First-principles data

Formula  Symmetry  Case  Method  Remark  Result
monoclinic HfO2  P21/c  Al on Hf's site next to interstitial Cu, charge +1, spin 1/2, about C1 symmetry, nucleus: O with 1 Cu at 1.90 Å, 1 Al at 2.13 Å and 2 Hf at 2.18 to 2.25 Å, 1.9 Å from the atom with the most spin  DD-PBE0 on HSE06 geometries  -  ¹⁷O isotropic hyperfine coupling constant -31.3 MHz; anisotropic part b of the ¹⁷O hyperfine interaction (A∥ = a_iso + 2b) -17.7 MHz; eQV_zz/h at the ¹⁷O nucleus -3.24 MHz; spin-up minus spin-down electron count in the atom's Voronoi cell 0.098 electrons
diamond-cubic Ge  -  substitutional iron, at the measured lattice, charge -2, spin 2, about D2d symmetry, nucleus: Ge with 4 Ge at 2.43 to 2.46 Å, 4.01 Å from the atom with the most spin, mean of 4 alike  HSE  -  spin-up minus spin-down electron count in the atom's Voronoi cell 0.007 electrons; atomic s spin population ρs (PAW sphere) 0.002 electrons; p-orbital spin population in the atom's PAW sphere 0.002 electrons
hydroxylated α-Al2O3(1-102), with 4.1 terminal OH and 4.1 bridging OH per nm², after replacing 5.8 OH per nm² by Cl  -  1.22 nm^2 surface supercell  r2SCAN+rVV10  a rebuilt layer, which a real surface needn't reach; from a provisional projection; the starting surface has a lower form  pre-modification mean ICOHP of the back bonds to O that survive, at surface Al that becomes bonded to 1 added Cl -4.42 eV; mean ICOHP of the intact Al–O back bonds after modification, for surface Al bonded to 1 added Cl -4.51 eV
amorphous indium-zinc oxide (2:1 In:Zn)  -  10 O atoms (those within 4 Å of the defect) at interstitial H (charge -1; as H on metal; nearest metals In at 1.9 Å, In at 2.0 Å, Zn at 2.5 Å, Zn at 2.8 Å and In at 3.0 Å)  r²SCAN  not checked against measurements; a learned potential made the glass; usually not the lowest form at this charge; without the cell's charged background, about 0.2 eV higher per unit of positive charge  initial-state contribution to the mean oxygen 1s binding-energy shift from the same atoms in the absence of the defect -0.14 eV
c-Si  -  defect pair of a native silicon interstitial and substitutional antimony, M_tot = 0 μ_B at q = +3, M_tot = 1 μ_B at q = +2, metastable state at q = +2  DD-r2SCAN  the pair isn't bound at some charges; such values missed their lab check  ΔE_rel at q = +3, initial geometry q = +2 0.36 eV; HR factor, q = +3, starting at the q = +2 geometry 18; effective phonon frequency ħΩ for charge state +3 in the +3/+2 configuration coordinate diagram 20 meV; ΔE_rel at q = +2, initial geometry q = +3 0.23 eV; HR factor, q = +2, starting at the q = +3 geometry 12; effective phonon frequency ħΩ for charge state +2 in the +3/+2 configuration coordinate diagram 20 meV
reduced-density amorphous InGaZnO₄ (ρ = 4.75 g cm⁻³)  -  O atom (neighbours In at 2.07 Å (which has 5 O), In at 2.12 Å (5 O), In at 2.16 Å (5 O)), defect-free quenched configuration #8, spectral broadening 1 eV, measured ZnO peak used as the energy calibration standard  r2SCAN with half a core hole  not checked against measurements; a learned potential made the glass  O K-edge absorption intensity at the top of peak 1 of 3 (as a cross section) 0.93 Mb; σ_peak (O K-edge, 2nd of 3 peaks) 0.84 Mb; O K-edge XANES peak cross-section (peak 3 of 3) 0.96 Mb
gaseous Mg(NH2)(NEtMe)  -  name: amido(ethylmethylamido)magnesium  G0W0@ωB97X-D3(BJ)//ωB97X-D3(BJ)  -  binding energy of occupied level 1 counted down from the HOMO, degenerate levels counted once 7.6 eV
V_O + N near the interface of o-Hf₀.₅Zr₀.₅O₂(100) on amorphous Al₂O₃  -  within non-crystalline Al₂O₃, 0.0 Å from interface no. 1  HISS  one site in one model; not checked against measurements  nitrogen binding energy (positive when bound, relative to the free atom) for a charge-conserving reaction at q = +1 3.88 eV; nitrogen binding energy (positive when bound, relative to the free atom) for a charge-conserving reaction at q = 0 6.23 eV; nitrogen binding energy (positive when bound, relative to the free atom) for a charge-conserving reaction at q = -1 9.05 eV; binding energy (positive if bound) relative to a free N atom (Fermi level at the CBM of orthorhombic Hf0.5Zr0.5O2) 9.05 eV
wurtzite AlN  No. 186  defect pair of aluminum-site zinc and aluminum-site magnesium, charge 0, spin 1, about Cs symmetry, nucleus: N with 3 Al at 1.92 to 1.93 Å and 1 Zn at 2.13 Å, 3.36 Å from the atom with the most spin  r2SCAN on HSE06 geometries  in a test radical the isotropic part was over 25% off the all-electron value  a_iso(¹⁴N) 14.0 MHz; ¹⁴N anisotropic hyperfine constant b (A∥ = a + 2b) 11.6 MHz
α-cristobalite SiO2(101) with 4.9 single silanols per nm²  -  Ga atom (bonded to 2 C and Cl, and to O of the surface) of intact adsorbed GaMe2Cl, coverage 0.61 per nm²  r2SCAN ΔSCF on r2SCAN+rVV10 geometries  not checked against measurements  core-level Ga 2p3/2 binding-energy shift (relative to Ga bonded to 2 C and Cl in gaseous GaMe2Cl) -1.07 eV; initial-state part of the Ga 2p3/2 shift (relative to Ga bonded to 2 C and Cl in gaseous GaMe2Cl) -0.37 eV; final-state (screening) part of the Ga 2p3/2 shift (relative to Ga bonded to 2 C and Cl in gaseous GaMe2Cl) -0.70 eV
reaction 1/2 [ScCl3]2(g) + 5/6 Si3H8(g) → ScSi(s) + 3/2 SiCl2(g) + 10/3 H2(g)  -  -  ωB97M(2) with measured sublimation enthalpies and rev-vdW-DF2's formation energy of the solid  the same calculation in ωB97M-V missed its lab check  enthalpy of reaction at 298 K 2.94 eV
4H-SiC(000-1) slab whose top C atoms each carry one H  -  etch step (*Si)3CH + F(g) → (*Si)3C• + HF(g) (F• taking H), 0.98 nm^2 surface supercell  r2SCAN+rVV10  on the hexagonally stacked one of this polytype's two terraces  ΔZPE of reaction (separated reactants → separated products) -0.04 eV
V_O–2H complex near the interface of a-ZrO₂ on a-Al₂O₃  -  within non-crystalline Al₂O₃, 0.1 Å from interface no. 1  HSE  one site in one model; a metastable level; this method missed its lab check  (+1/0) charge transition level above the VBM of amorphous ZrO₂ 2.70 eV
amorphous Ga2O3  -  O atom (neighbours Ga at 1.84 Å (which has 5 O), Ga at 1.93 Å (5 O), Ga at 1.94 Å (5 O)), defect-free, quenched sample 5  HSE06 ΔSCF on r2SCAN geometries  not checked against measurements; a learned potential made the glass  O 1s BE shift vs. mean O BE of the defect-free film -0.68 eV
zinc-blende GaP  No. 216  defect pair of a gallium vacancy and phosphorus-site sulfur, charge -1, spin 1/2, about Cs symmetry, nucleus: P with 4 Ga at 2.36 to 2.38 Å, 3.97 Å from the atom with the most spin, mean of 2 alike  HSE  the isotropic part lacks core polarization  ³¹P isotropic hyperfine interaction a_iso 13.7 MHz; dipolar ³¹P hyperfine coupling T (A∥ = A_iso + 2T) 8.40 MHz
CoSi₂  No. 225  Co randomly substituted for Si, 9% Si-site defects, equivalent to 5.8 in every 100 lattice sites, spins initialized ferromagnetically  GGA-PBEsol  -  minimum Co–Co nearest-neighbor distance 2.25 Å; d_min(Co–Si) 2.25 Å; minimum Si–Si nearest-neighbor distance 2.61 Å